Computed values

Crystal & Symmetry & Case & Functional & Result \\
\hline
In2Ga2PSb3 & No. 156 & -1.6% isotropic strain within the (0001) plane & SevenNet-0 (machine-learned potential) & energy relative to the unstrained cell 2.899 meV/atom; mean in-plane stress, positive in tension -0.963 GPa \\
Cs2Sn2O5 & No. 12 & - & LDA & mean electron effective mass 0.33 electron masses \\